First-principles data

[hybrid DFT (HSE06)] Hf₃CN₂ (space group Immm): formation energy from the elements = -1.60 eV/atom
[SevenNet-l3i5 (machine-learned potential)] Mg₂Sn₂GeO₈ (space group C2): formation energy from the elements = -1.93 eV/atom